First-principles data

| crystal | space group | functional | E_form [eV per atom] |
|---|---|---|---|
| Li1 Mn1 Na1 O2 | Amm2 | GGA-PBEsol | -1.45 |